Calculated properties

| compound | space group | system | theory | remark | result |
|---|---|---|---|---|---|
| amorphous Ga2O3 | - | Ga atom (bonded to 4 O; to 5 O without the defect; 1.73 Å from the defect) at an O vacancy (charge 0; the missing O was bonded to 3 Ga; nearest metals Ga at 1.6 Å, Ga at 1.7 Å, Ga at 1.8 Å, Ga at 3.2 Å and Ga at 3.4 Å) | DFT-r2SCAN | not checked against measurements; a learned potential made the glass; with the core hole its sign may differ | initial-state Ga 1s core-level shift (CLS) from the mean Ga binding energy in the defect-free film 0.32 eV; change in the atom's initial-state Ga 1s binding energy on introducing the defect 0.16 eV |
| reaction TiCp2(NH)* + H* → TiCp(NH)* + CpH* on N/Ti-terminated TiN(100) | - | - | rev-vdW-DF2 | this method puts whole depositions too far uphill | reaction energy with each species adsorbed separately 0.49 eV |
| gas-phase dissociative ionization e⁻ + YCl2(NEtMe) → YCl(NEtMe)⁺ (rearranged) + Cl + 2 e⁻ | - | - | CCSD(T)//ωB97X-D3(BJ) | not checked against measurements | minimum energy thermochemically required for the reaction at 0 K 10.95 eV |
| bixbyite In2O3 | Ia-3 | Au on In's site, S6-symmetric In site, neutral | DFT-PBEsol | - | Au-O bond length (4 nearest O atoms) 2.04 Å; spring constant along the Au–O axis for each of the 4 nearest O atoms 10.4 eV/Å²; Au–O distance (5th to 6th nearest O atoms) 2.58 Å; bond-stretching force constant k between Au and its 5th through 6th closest O atoms 1.0 eV/Å² |
| α-cristobalite SiO2(101) surface with a single-silanol density of 4.9 nm⁻² | - | reaction O-AlMeCl* + OH → O-AlCl(OH)* + Me (ligand's substitution by a radical; following O-H* + AlMe2Cl → O-AlMeCl* + CH4; the grafted Al is bonded to one O and one OH of the surface), in-plane supercell area 1.63 nm² | RPBE//r2SCAN+rVV10 | not checked against measurements | overall reaction energy, from separated reactants to separated products -1.87 eV; best-site reaction energy including product desorption, from separated reactants to separated products (best of the sites found) -2.02 eV; ΔE_rxn from the separated reactants to the adsorbed products, prior to desorption -1.83 eV; E_des of the gaseous product -0.04 eV |
| ZrB2 | P6/mmm | AlB2 prototype, [2-1-10] tensile loading, all other stresses zero | DFT-r2SCAN | past the first instability in r2SCAN | dilatation at 12.5% applied strain in tension 9.0 %; dilatation at 15% applied strain in tension 10.8 %; dilatation at 17.5% applied strain in tension 12.7 %; dilatation at 20% applied strain in tension 14.5 %; dilatation at 22.5% applied strain in tension 16.3 %; dilatation at 25% applied strain in tension 18.1 % |
| pre-reactive complex for the protonolysis reaction NbF2I3 + HI → NbFI4 + HF in the gas phase | - | 2S+1 = 1 | PBE0-D3(BJ)//ωB97X-D3(BJ) | not checked against measurements | enthalpy relative to the separated reactants at 298 K -11.3 kJ/mol |
| a (110) superlattice of perovskite BaTiO3 and BaSnO3 | - | 1 and 1 cation planes in turn, stress-free, space group P4mm, pseudocubic axes a ≤ b, single domain at 0 K and fixed strain | r2SCAN+rVV10 with PBEsol's Born charges and ε∞ | this method missed its lab check | finite-field dielectric constant along the stacking direction between ±1 MV/cm 29.0; induced polarization P_ind (1 MV/cm, E ⊥ layers) 2.48 μC/cm2; energy stored per unit volume at 1 MV/cm along the layer normal 1.24 J/cm³ |
| β-Si3N4(0001) with 6.0 NH2 and 6.0 NH per nm² | - | band of the free N-H stretch of hydrogen-bonded NH2 bonded to Hf and Si (one mode per cell) at the reacting site before the step N-HfCl2(NH2)* + NH3 → N-HfCl(NH2)2* + HCl (earlier: HfCl4 binds at N-H and loses Cl as HCl, then NH3 replaces the grafted group's Cl with NH2, releasing HCl), 1.5 nm² cell | DFT-PBEsol | not checked against measurements; rough, from few k-points | infrared band strength per cell, summed over the two in-plane axes 51 km/mol |
| amorphous AlOF | - | ligand transfer F* + HBr → Br* + HF, which hands Br to a top Al atom (originally bonded to 4 F and 2 O), 1.39 nm² cell | transition-state theory on ωB97M-V//r2SCAN+rVV10 | r2SCAN+rVV10 missed its lab check on barriers; a higher saddle may lie on the way; one site of one small amorphous model; the barrier may be largely the molecule's release from another site; the products lie above the transition state; the starting site has a lower form | log10(rate/s⁻¹) per free site, from the gas at 1 Torr and 150 °C -1.7; log10(rate/s⁻¹) per free site, from the gas at 1 Torr and 250 °C -1.0; log10(rate/s⁻¹) per free site, from the gas at 1 Torr and 350 °C -0.5; log10 of the unimolecular rate constant in s⁻¹ at 150 °C, adsorbed state to transition state 2.9; log10 of the unimolecular rate constant in s⁻¹ at 250 °C, adsorbed state to transition state 4.7; log10 of the unimolecular rate constant in s⁻¹ at 350 °C, adsorbed state to transition state 5.9 |
| gas-phase addition pathway from CrO2Cl2 + CH3OH to Cr(OHCH2O)(OH)Cl2 | - | - | ωB97X-D3(BJ) | - | q_Hirshfeld(Cr) in the first reactant 0.70 e; length of the reacting H–C bond in the second reactant 1.10 Å; Mayer's bond order for the reacting hydrogen-carbon bond in the second-listed reactant 0.99 |
| (0001) surface of α-Al2O3, hydroxylated with 15.3 bridging OH per nm² | - | reaction O-SiH(NMe2)2* + H2O → O-SiH(NMe2)(OH)* + HNMe2 (co-reactant's ligand exchange; following O-H* + SiH(NMe2)3 → O-SiH(NMe2)2* + HNMe2; the grafted Si is bonded to one O of the surface), A_cell = 1.37 nm² | transition-state theory on HSE06-D3(BJ)//r2SCAN+rVV10 | r2SCAN+rVV10 missed its lab check on barriers; a higher saddle may lie on the way | log10(r/s⁻¹) per free site from the gas at 1 Torr and 100 °C -16.9; log10(r/s⁻¹) per free site from the gas at 1 Torr and 200 °C -12.9; log10(r/s⁻¹) per free site from the gas at 1 Torr and 300 °C -10.3; log10(r/s⁻¹) per free site from the gas at 1 Torr and 400 °C -8.5; common logarithm of the rate coefficient in s⁻¹ for reaction from the adsorbed state at T = 100 °C -14.6; common logarithm of the rate coefficient in s⁻¹ for reaction from the adsorbed state at T = 200 °C -9.0 |